DFT results

The (001) facet of monoclinic Mg-Au-Al compound MgAu₄Al (space group C2/m, no. 12) (terminated by half a layer of Al over Au) was studied in r2SCAN meta-GGA, where its surface energy equals 1.08 J/m2.
Within DD-RSH-CAM, an interstitial hydrogen atom (Hᵢ) in LuAG (Al₅Lu₃O₁₂) is found to have a transition level above valence band (+1/-1) of 5.76 eV and a transition level below conduction band (+1/-1) of 2.77 eV.
Silicon on the aluminum site (Si_Al) in B3 AlP (under the most favorable growth conditions for the defect) was studied in r²SCAN with HSE06 band edges (remark: further charges may be stable), where its formation energy with Fermi level in mid gap equals -0.11 eV.
The (010) facet of monoclinic SnSiS₃ (space group P2₁/c, no. 14) (terminated by S over Sn) was studied in r²SCAN+rVV10, where its surface energy equals 0.28 J/m2.
Within r2SCAN meta-GGA, the (100) surface of Bi12SnO20 (space group I23) (ending in 2 O over 2 O and 4 Bi, from the bulk band edges) is found to have an electron affinity of 1.97 eV.
Interstitial H in Nb2O2(Se2O5)(SeO3)2 (space group Pc) (in the growth that favours it most) was studied in r²SCAN with HSE06 band edges, where its formation energy with Fermi level at valence band top (charge +1) equals -1.47 eV and its formation energy with Fermi level at valence band top (charge -1) equals 4.25 eV.
Within HSE06 hybrid DFT, a vacancy on the silicon sublattice (V_Si) in monoclinic Sr₂SiS₄ (space group P2₁/m, no. 11) (remark: By its imaginary polar vibration the perfect crystal would distort at 0 K, and these numbers are for the undistorted form) is found to have a transition level above valence band (+2/0) of 1.49 eV, a transition level below conduction band (+2/0) of 2.48 eV, a transition level above valence band (0/-2) of 1.61 eV, a transition level below conduction band (0/-2) of 2.36 eV, a transition level above valence band (-2/-4) of 2.48 eV and a transition level below conduction band (-2/-4) of 1.49 eV.
Within r²SCAN with HSE06 band edges, Mg on Al's site in ScAl7N8 (space group Cm) (site 2a at 0.51 0 0.01) (remark: further charges may be stable) is found to have a zero phonon line (electron capture at charge 0) of 4.23 eV, a relaxation energy (electron capture at charge 0) of 0.60 eV, a mean phonon energy (electron capture at charge 0) of 71 meV, a lower bound on the Huang Rhys factor (electron capture at charge 0) of 8.4, a classical barrier to nonradiative capture (electron capture at charge 0) of 5.49 eV and an emission peak if radiative (electron capture at charge 0) of 3.63 eV.